Calculated properties

| Compound | Space group | Functional | Remark | VRH shear modulus G [GPa] | Young's modulus (Voigt–Reuss–Hill average) [GPa] | Poisson's ratio (Hill) | Polycrystalline longitudinal sound velocity [km/s] | Isotropic aggregate V_S [km/s] | θ_D from the mean sound velocity [K] |
|---|---|---|---|---|---|---|---|---|---|
| MgAg2 | Immm | EAM (force field) | doubtful: it relaxed to a cell whose proportions differ from the given one's by over 8% | 17.42 | 48.45 | 0.391 | 3.687 | 1.562 | 198.4 |